DFT results

Sn_i in amorphous Si$_4$O$_5$N$_2$ (charge state q = 0, lowest-energy site per supercell, averaged over supercells) was studied in r2SCAN (remark: this method missed its lab check; a learned potential made the glass), where its distance between Sn and the closest atom equals 2.10 Å.